HfSe2 in R-3m, sheet, 2 layers / HSE06+D3 / avg. NN distance r_NN 2.662 angstrom / thickness d from the bottommost to the topmost atom 9.649 angstrom / average spacing between adjacent layers 6.534 angstrom
Hf2WSi2 in No. 127, (100) facet, 9.9 Å slab / r2SCAN / avg. NN distance r_NN 2.559 angstrom / separation of the film's two opposite outermost atomic planes 8.699 angstrom / shortest interatomic distance 2.408 angstrom
Ag2HgSI2 in Cmc21, (100) surface, 6.8 Å film / HSE06 / avg. NN distance r_NN 2.564 angstrom / separation of the film's two opposite outermost atomic planes 4.683 angstrom / shortest interatomic distance 2.431 angstrom
V2MoMn in F-43m, (110) surface, 4.2 Å film / r2SCAN / avg. NN distance r_NN 2.351 angstrom / separation of the film's two opposite outermost atomic planes 2.170 angstrom / shortest interatomic distance 2.277 angstrom
Ba8Ca in No. 139, (101) facet, 11.2 Å slab / r2SCAN / avg. NN distance r_NN 4.264 angstrom / separation of the film's two opposite outermost atomic planes 9.751 angstrom / shortest interatomic distance 4.139 angstrom
BaPdP in No. 187, (11-20) facet, 10.4 Å slab / r2SCAN / avg. NN distance r_NN 2.654 angstrom / separation of the film's two opposite outermost atomic planes 8.709 angstrom / shortest interatomic distance 2.310 angstrom
Y2LuScO6 in No. 14, (010) facet, 8.2 Å slab / HSE06 / avg. NN distance r_NN 2.123 angstrom / separation of the film's two opposite outermost atomic planes 7.134 angstrom / shortest interatomic distance 1.983 angstrom
post-perovskite CaSnO3, (110) facet, 12.0 Å slab / HSE06 / avg. NN distance r_NN 2.068 angstrom / separation of the film's two opposite outermost atomic planes 10.83 angstrom / shortest interatomic distance 1.946 angstrom
CsAgBr2 in No. 129, (100) facet, 10.4 Å slab / HSE06 / avg. NN distance r_NN 2.928 angstrom / separation of the film's two opposite outermost atomic planes 8.368 angstrom / shortest interatomic distance 2.614 angstrom
IrCoAl2, (110)-oriented slab, ca. 10 Å thick, outermost aluminum exchanged for copper / PBEsol / avg. NN distance r_NN 2.458 angstrom / thickness d from the bottommost to the topmost atom 8.438 angstrom / separation between a replacement atom and the closest atom in the rest of the thin film 2.458 angstrom
LiCaBi in No. 62, (100) facet, 3.8 Å slab / HSE06 / avg. NN distance r_NN 2.889 angstrom / separation of the film's two opposite outermost atomic planes 2.657 angstrom / shortest interatomic distance 2.799 angstrom
Li2CeN2 in No. 164, (10-11) facet, 5.4 Å slab / r2SCAN / avg. NN distance r_NN 2.111 angstrom / separation of the film's two opposite outermost atomic planes 3.882 angstrom / shortest interatomic distance 2.065 angstrom